Simulation summary

crystal; case; method; remark; result
In-Ga-Zn oxide (amorphous, 2:2:1 metal atomic ratio); "interstitial H (charge 0; as H on metal; nearest metals Zn at 1.7 Å, Ga at 1.9 Å, In at 2.9 Å, Ga at 3.1 Å and In at 3.1 Å)"; HSE; "not checked against measurements; a learned potential made the glass; the structure isn't a minimum in HSE06"; energy above the mean of the adjacent charge states, positive if this form is never stable, only the hydride counted at -1 2.72 eV
bare Cu(110); ordered monolayer of the thiol C4H10S (R-SH → RS* + ½ H2, R = butyl), 3.72 molecules per nm², 1 per cell; r²SCAN+rVV10 on rev-vdW-DF2 geometries; "this kind of calculation missed its lab check; without the metal adatoms that real thiolates bind; such changes were mostly too negative; a thicker slab binds a little more weakly"; work function shift relative to the uncoated surface -0.76 eV